Calculated properties

With r²SCAN + spin-orbit coupling, we obtain for MnNi4Cu (P2_1/m) a μ_orb of Mn (spins ∥ [1 0 0.03]) of 0.014 μB, a μ_orb of Cu (spins ∥ [1 0 0.03]) of 0.005 μB and a m_orb(Mn) for M ∥ b of 0.017 μB. With r²SCAN + spin-orbit coupling, we obtain for Ta2Mn3Ir (R-3m) a μ_orb of Mn (spins ∥ [0.50 1 −0.10]) of 0.026 μB. Calculations on Ni2Pt3 (R-3m) with r²SCAN + spin-orbit coupling yield a nickel orbital moment m_orb for S ∥ c of 0.045 μB and an orbital contribution to the Ni magnetic moment with spins oriented along the a axis of 0.014 μB. With r²SCAN + spin-orbit coupling, we obtain for CrFeGe (P-3m1) an iron orbital moment m_orb for S ∥ c of 0.026 μB and an orbital contribution to the Fe magnetic moment with spins oriented along the a axis of 0.037 μB. With r²SCAN + spin-orbit coupling, we obtain for Nb2Fe3Zn (R-3m) an iron orbital moment m_orb for S ∥ c of 0.048 μB and an orbital contribution to the Fe magnetic moment with spins oriented along the a axis of 0.047 μB. With r²SCAN + spin-orbit coupling, we obtain for Ta3VMoSe10 (R3m) a m_orb(V) for M ∥ b of 0.001 μB. With r²SCAN + spin-orbit coupling, we obtain for rock-salt MnO a Mn orbital moment for magnetization along [1 1 −1] of 0.003 μB and a Mn orbital moment for magnetization along [1 −1 0] of 0.002 μB. With r²SCAN + spin-orbit coupling, we obtain for MgCrRu2 (P4/mmm) a ruthenium orbital moment m_orb for S ∥ c of 0.034 μB, an orbital contribution to the Cr magnetic moment with spins oriented along the a axis of 0.005 μB and an orbital contribution to the Ru magnetic moment with spins oriented along the a axis of 0.023 μB. With r²SCAN + spin-orbit coupling, we obtain for Bi2MnInO6 (P1) a μ_orb of Mn (spins ∥ [0.70 0.58 1]) of -0.026 μB and a μ_orb of Mn (spins ∥ [−0.82 1 0.17]) of -0.004 μB. Calculations on Sr3Fe2MoO9 (P-3m1) with r²SCAN + spin-orbit coupling yield an iron orbital moment m_orb for S ∥ c of 0.017 μB and an orbital contribution to the Fe magnetic moment with spins oriented along the a axis of 0.017 μB. With r²SCAN + spin-orbit coupling, we obtain for CrPd3Au2 (Cmmm) a μ_orb of Cr (spins ∥ [1 −0.17 0]) of 0.022 μB and a μ_orb of Cr (spins ∥ [1 0.65 0]) of 0.011 μB. With r²SCAN + spin-orbit coupling, we obtain for Cr2C (P-3m1) a μ_orb of Cr (spins ∥ [−0.05 −0.10 1]) of -0.006 μB. With r²SCAN + spin-orbit coupling, we obtain for FeCoIr6 (P4/mmm) an iron orbital moment m_orb for S ∥ c of 0.067 μB, a cobalt orbital moment m_orb for S ∥ c of 0.048 μB, an orbital contribution to the Fe magnetic moment with spins oriented along the a axis of 0.096 μB and an orbital contribution to the Co magnetic moment with spins oriented along the a axis of 0.064 μB. With r²SCAN + spin-orbit coupling, we obtain for Ca3MnP3 (Imm2) a manganese orbital moment m_orb for S ∥ c of 0.006 μB and an orbital contribution to the Mn magnetic moment with spins oriented along the a axis of 0.008 μB. With r²SCAN + spin-orbit coupling, we obtain for HfCrAs2 (P-3m1) an orbital contribution to the Cr magnetic moment with spins oriented along the a axis of -0.003 μB. With r²SCAN + spin-orbit coupling, we obtain for MgZrCo (Cmcm) a m_orb(Zr) for M ∥ b of -0.010 μB and a m_orb(Co) for M ∥ b of 0.040 μB. Calculations on Zn2FeV3O8 (R-3m) with r²SCAN + spin-orbit coupling yield an iron orbital moment m_orb for S ∥ c of 0.027 μB and an orbital contribution to the Fe magnetic moment with spins oriented along the a axis of 0.018 μB. Calculations on Hf2FeIr (P4/mmm) with r²SCAN + spin-orbit coupling yield a hafnium orbital moment m_orb for S ∥ c of -0.019 μB, an iridium orbital moment m_orb for S ∥ c of 0.033 μB and a Hf orbital moment for magnetization along [110] of -0.026 μB. With r²SCAN + spin-orbit coupling, we obtain for Co4Ni2Rh3 (C2/m) a Ni orbital moment for magnetization along [4 0 −1] of 0.051 μB and a μ_orb of Ni (spins ∥ [0.24 0 1]) of 0.054 μB. Calculations on Ti2Mn (Cmcm) with r²SCAN + spin-orbit coupling yield a manganese orbital moment m_orb for S ∥ c of 0.005 μB and an orbital contribution to the Mn magnetic moment with spins oriented along the a axis of 0.007 μB. With r²SCAN + spin-orbit coupling, we obtain for Fe2Co5Pt5 (C2/m) a μ_orb of Fe (spins ∥ [0.26 0 1]) of 0.069 μB and a μ_orb of Fe (spins ∥ [1 0 0.05]) of 0.060 μB. With r²SCAN + spin-orbit coupling, we obtain for MnSb3 (Pnma) an orbital contribution to the Mn magnetic moment with spins oriented along the a axis of 0.032 μB and a manganese orbital moment m_orb for S ∥ c of 0.032 μB. Calculations on Co2NiRh (I4/mmm) with r²SCAN + spin-orbit coupling yield a nickel orbital moment m_orb for S ∥ c of 0.042 μB, a rhodium orbital moment m_orb for S ∥ c of 0.051 μB and an orbital contribution to the Rh magnetic moment with spins oriented along the a axis of 0.061 μB. Calculations on MnB2 (Pmmn) with r²SCAN + spin-orbit coupling yield a Mn orbital moment for magnetization along [310] of 0.002 μB and a μ_orb of Mn (spins ∥ [−0.77 1 0]) of 0.005 μB.